First-principles data

- Fd-3m LaRh2(100) on C2221 Y3TaO7(010): r²SCAN+rVV10 minimum interfacial distance 2.36 Å, dipole potential step across the interface 0.0591 eV
- monolayer PtS₂ contacted by Re(101̄0): r²SCAN+rVV10 with HSE06 band edges (remark: the sheet didn't stay whole; this method failed a lab check: a barrier's change between two contacts, against spectra) φBn 1.78 eV, φBp 0.871 eV
- Fm-3m Mg2Si(110) on R3m BaTiO3(11-20), fit 2: r²SCAN+rVV10 with HSE06 band edges valence-band offset (film minus the substrate) 3.12 eV, conduction-band offset (film minus the substrate) -0.00777 eV
- cubic RbF(100) on cubic BaO(100): r²SCAN+rVV10 with HSE06 band edges valence-band offset (film minus the substrate) -3.90 eV, conduction-band offset (film minus the substrate) 0.616 eV